Computed values

the W-Cr-Al compound WCr4Al [F-43m] was studied in r2SCAN, where its lattice parameter a equals 6.720 Å.